First-principles data

- HgAgPSe4 (Pc): PET-OMAD-S+D3(BJ) (machine-learned potential) bulk modulus 47 GPa
- Cs3FBr2 (P-3m1): SevenNet-0 (machine-learned potential) bulk modulus 17 GPa
- FePtCu2 (P4mm): EAM (force field) bulk modulus 131 GPa
- CuTi2Ge (P4/mmm): HSE bulk modulus 140 GPa
- ZrCu3NiGa (R3m): GGA-PBEsol bulk modulus 162 GPa
- SnCu4In (F-43m): GGA-PBEsol bulk modulus 114 GPa
- ordered In0.2Ga0.8N (I-4): PET-OMAD-S (machine-learned potential) bulk modulus 168 GPa
- RhRbF6 (R-3m): GGA-PBEsol bulk modulus 15 GPa
- AlZnMg (Cmcm): PET-OMAD-S (machine-learned potential) bulk modulus 58 GPa
- Mg2GaSbN4 (Pmn21): GGA-PBEsol bulk modulus 137 GPa
- ordered Mg0.25Hg0.25Zn0.5S (P-4m2): GGA-PBEsol bulk modulus 68 GPa
- ordered Sr1.5Ca0.5Zn (P4/mmm): HSE bulk modulus 19 GPa
- BiNa3S4 (I-42m): PET-OMAD-S (machine-learned potential) bulk modulus 23 GPa
- InCuCoTi (F-43m): GGA-PBEsol bulk modulus 159 GPa
- ZnC4H4Se2S2 (C2): PET-MAD-S 1.6 (machine-learned potential) bulk modulus 17 GPa
- Sc3C (R-3c): SevenNet-0 (machine-learned potential) bulk modulus 75 GPa
- MgAs2O6 (C2/m): MACE-MPA-0 (machine-learned potential) bulk modulus 51 GPa
- AlCrMn (P4/nmm): HSE bulk modulus 205 GPa
- Mo3Ta4 (P6/mmm): PET-OMat-S (machine-learned potential) bulk modulus 209 GPa
- SrPb2O2I2 (C2/m): vdW-DF-cx bulk modulus 26 GPa
- Ti3Co6NiPt2 (C2/m): EAM (force field) (remark: doubtful: it relaxed to a cell whose proportions differ from the given one's by over 8%) bulk modulus 174 GPa
- ordered ZnSe0.8Te0.2 (Imm2): r²SCAN bulk modulus 61 GPa
- SnCdK2S4 (C2): GGA-PBEsol bulk modulus 23 GPa
- Zn2YSi2 (C2/m): GGA-PBEsol bulk modulus 96 GPa
- ordered Mg0.5Zn0.5Se0.5Te0.5 (Cc): PET-OMAD-S (machine-learned potential) bulk modulus 46 GPa
- W6MoSn (Pm-3): GGA-PBEsol bulk modulus 279 GPa
- Si5CGe4 (I-4m2): GGA-PBEsol bulk modulus 94 GPa
- ordered NbMo2.5W0.5 (I4/mmm): GGA-PBEsol bulk modulus 261 GPa
- YRbSTe (R3m): PET-MAD-S 1.6 (machine-learned potential) bulk modulus 39 GPa
- Pd2LaMgLi (I-4m2): GGA-PBEsol bulk modulus 68 GPa
- AuKH3 (I4/mmm): GGA-PBEsol bulk modulus 21 GPa
- HfK2I6 (R-3): PET-OMat-S+D3(BJ) (machine-learned potential) bulk modulus 13 GPa